Calculated properties

1. WMo$_3$S$_8$ [#8], uniaxial strain ε = +0.5% along [001]: PBE+D3(BJ) strain energy E$_s$ 0.294 meV/atom, uniaxial stress (+ tensile, − compressive) 1.086 GPa
2. TiPtSi [#62], (010)-plane biaxial strain: -2%: DFT (PBEsol) strain energy E$_s$ 12.66 meV/atom, mean in-plane stress σ$_∥$ (positive = tensile) -7.153 GPa